With PET-OMat-S (machine-learned potential), we obtain for CoAu3Cu2Sn6 (space group C2/m) (remark: without LO-TO splitting) a highest zone-center phonon of 229 cm⁻¹.

With PBEsol, we obtain for trigonal Y2ZnGa3 (space group P3m1, #156) (remark: without LO-TO splitting) a highest zone-center phonon of 229 cm⁻¹.

Calculations on orthorhombic Ti5TaCo6 (space group Cmmm, #65) with MACE-MPA-0 (machine-learned potential) (remark: without LO-TO splitting) yield a highest zone-center phonon of 297 cm⁻¹.

With PET-MAD-S 1.6+D3(BJ) (machine-learned potential), we obtain for orthorhombic Mg2ZnS2Se (space group Cmc2_1, #36) (remark: without LO-TO splitting) a highest zone-center phonon of 354 cm⁻¹.

With PBEsol, we obtain for tetragonal YRh2Zn4 (space group P4_2/mnm, #136) (remark: without LO-TO splitting) a highest zone-center phonon of 247 cm⁻¹.

Calculations on monoclinic Sb2STe2 (space group Pm, #6) with MACE-MPA-0+D3(BJ) (machine-learned potential) (remark: without LO-TO splitting) yield a highest zone-center phonon of 226 cm⁻¹.

With PBEsol, we obtain for MgPdAu6 (space group Fmmm) (remark: without LO-TO splitting) a highest zone-center phonon of 240 cm⁻¹.

With PBEsol, we obtain for rhombohedral SrIrZnSn (space group R3m, #160) (remark: without LO-TO splitting) a highest zone-center phonon of 200 cm⁻¹.

With SevenNet-l3i5+D3(BJ) (machine-learned potential), we obtain for hexagonal CsMo3Te3 (space group P6_3/m, #176) (remark: without LO-TO splitting) a highest zone-center phonon of 250 cm⁻¹.

With PBEsol, we obtain for orthorhombic Al3PAsSb (space group C222_1, #20) (remark: without LO-TO splitting) a highest zone-center phonon of 414 cm⁻¹.

With PBEsol, we obtain for trigonal Ba2SH2 (space group P-3m1, #164) (remark: without LO-TO splitting) a highest zone-center phonon of 741 cm⁻¹.

Calculations on monoclinic Ag3Sn4 (space group C2/m, #12) with SevenNet-l3i5 (machine-learned potential) (remark: without LO-TO splitting) yield a highest zone-center phonon of 136 cm⁻¹.